HISS predicts that C2 La6 Si1 Sn1 (space group #225) has a highest Gamma-point phonon wavenumber of the calculated cell of 415.5 1/cm, a Poisson's ratio (Hill) of 0.216, an isotropic aggregate V$_{P}$ of 4.754 km s⁻¹, a polycrystalline transverse sound velocity of 2.861 km s⁻¹ and an elastic Debye temperature θ$_{D}$ of 311.1 K.

r²SCAN gives Ga2 S3 Se1 Zn1 (space group #8) a highest Gamma-point phonon wavenumber of the calculated cell of 352.4 1/cm and an energy of mixing ΔE$_{mix}$ (reference states: ZnGa$_{2}$Se$_{4}$ and ZnGa$_{2}$S$_{4}$, both in space group I-42m) of 4.368 meV/atom.

MACE-MPA-0 (machine-learned potential) predicts that Al1 Gd1 Te2 (space group #1) has a highest Gamma-point phonon wavenumber of the calculated cell of 241.0 1/cm.

GGA-PBEsol gives In1 N4 Sc3 (space group #215) a highest Gamma-point phonon wavenumber of the calculated cell of 614.5 1/cm and an energy of mixing ΔE$_{mix}$ (reference states: InN and ScN, both in space group F-43m) of 0.979 meV/atom.

HSE gives Ca2 N6 Sr1 Zr3 (space group #12) a highest Gamma-point phonon wavenumber of the calculated cell of 621.9 1/cm and an energy of mixing ΔE$_{mix}$ (reference states: CaZrN$_{2}$ and SrZrN$_{2}$, both in space group R-3m) of 13.87 meV/atom.

GGA-PBEsol predicts that Ag1 B1 C4 N1 P3 (space group #160) has a highest Gamma-point phonon wavenumber of the calculated cell of 2258 1/cm.

HSE gives Ga2 Li1 Na1 S4 (space group #82) a highest Gamma-point phonon wavenumber of the calculated cell of 364.9 1/cm.

SevenNet-l3i5 (machine-learned potential) predicts that Ir2ZnAl (space group I4/mmm) has a highest Gamma-point phonon wavenumber of the calculated cell of 311.7 1/cm.

r²SCAN predicts that calcium disilicide (CaSi$_{2}$) (space group #212) has a highest Gamma-point phonon wavenumber of the calculated cell of 454.9 1/cm.

r2SCAN+D3(BJ)-ATM gives Al1 Ga1 Se5 (space group #82) a highest Gamma-point phonon wavenumber of the calculated cell of 386.1 1/cm.

GGA-PBEsol gives Bi1 Cs2 P1 Sr2 (space group #99) a highest Gamma-point phonon wavenumber of the calculated cell of 188.3 1/cm.

r²SCAN predicts that Se1 Sn5 Te4 (space group #12) (remark: doubtful: differences from other cells or methods may come from unequal k-meshes, smearings or other settings) has a highest Gamma-point phonon wavenumber of the calculated cell of 117.8 1/cm.

PET-MAD-S 1.6 (machine-learned potential) gives AlIn3 (space group P63/mmc) a highest Gamma-point phonon wavenumber of the calculated cell of 147.2 1/cm.

PET-MAD-S 1.6 (machine-learned potential) gives Nb1 Pd2 (space group #12) a highest Gamma-point phonon wavenumber of the calculated cell of 243.0 1/cm.

HISS predicts that Co1 Nb1 Ni1 Si2 (space group #22) (remark: doubtful) has a highest Gamma-point phonon wavenumber of the calculated cell of 562.1 1/cm and an energy of mixing ΔE$_{mix}$ (reference states: NbNi$_{2}$Si$_{2}$ and NbCo$_{2}$Si$_{2}$, both in space group I4/mmm) of -79.96 meV/atom.

GGA-PBEsol predicts that WN2 (space group P-6m2) has a highest Gamma-point phonon wavenumber of the calculated cell of 1092 1/cm.

r2SCAN+D3(BJ) predicts that Ca2 F2 Se1 (space group #139) has a highest Gamma-point phonon wavenumber of the calculated cell of 406.6 1/cm.

PET-OMAD-S (machine-learned potential) predicts that Cu4In (space group I4/m) has a highest Gamma-point phonon wavenumber of the calculated cell of 198.5 1/cm.

r²SCAN predicts that tin dioxide (SnO$_{2}$) (space group #62) has a highest Gamma-point phonon wavenumber of the calculated cell of 651.9 1/cm.

GGA-PBEsol predicts that Zn3CdS4 (space group P63mc) has a highest Gamma-point phonon wavenumber of the calculated cell of 331.2 1/cm and an energy of mixing ΔE$_{mix}$ (reference states: CdS and ZnS, both in space group P63mc) of 9.485 meV/atom.

GGA-PBEsol predicts that Ca2SbN3 (space group C2/c) has a highest Gamma-point phonon wavenumber of the calculated cell of 644.2 1/cm.

r²SCAN gives Br1 Cl5 Rb2 V2 (space group #38) (remark: not the ground state; doubtful: the run may have ended in a false, metastable or unconverged electronic or spin state) a highest Gamma-point phonon wavenumber of the calculated cell of 307.0 1/cm, a maximum site-projected spin moment of 1.966 μB and an energy of mixing ΔE$_{mix}$ (reference states: RbVBr$_{3}$ and RbVCl$_{3}$, both in space group P63/mmc) of 15.50 meV/atom.

GGA-PBEsol gives CsBaBi (space group P4/nmm) a highest Gamma-point phonon wavenumber of the calculated cell of 105.1 1/cm.

DFT-LDA gives CuAuS4Cl2 (space group C2) a highest Gamma-point phonon wavenumber of the calculated cell of 639.7 1/cm and an energy of mixing ΔE$_{mix}$ (reference states: AuS$_{2}$Cl and CuS$_{2}$Cl, both in space group C2221) of 3.771 meV/atom.